Computed values

Q: What does r2SCAN+rVV10 give for CsLiMn2As2 (P4/nmm)?
A: The D_calc is 4.86 g/cm^3, the E_compound − E_competing phases is 22 meV per atom and the cohesion energy is 3.24 eV atom⁻¹.

Q: What does r²SCAN give for Zr5GeSb3 (Cmcm)?
A: The D_calc is 7.66 g/cm^3, the E_compound − E_competing phases is 117 meV per atom, the cohesion energy is 5.22 eV atom⁻¹ and the Fermi-level density of states is 0.56 per eV per atom.